Within HSE06, Sc on Hf's site next to Ta on Hf's site in monoclinic HfO2 in P21/c (charge -1, spin 1/2, about C1 symmetry, nucleus: Sc with 7 O at 2.06 to 2.34 Å, part of the defect, 3.25 Å from the atom with the most spin) (remark: not checked against measurements) is found to have a ⁴⁵Sc quadrupolar coupling constant C_Q of -8.39 MHz and an EFG asymmetry parameter η of 0.74.
Sc at the Zr position next to Ti at the Zr position (Sc_Zr–Ti_Zr) in monoclinic zirconium(IV) oxide (charge 0, spin 1/2, about C1 symmetry, nucleus: Sc with 7 O at 2.12 to 2.34 Å, part of the defect, 2.19 Å from the atom with the most spin) was studied in HSE06 (remark: not checked against measurements; a lower, rearranged state exists), where its ⁴⁵Sc quadrupolar coupling constant C_Q equals 16.0 MHz and its EFG asymmetry parameter η equals 0.22.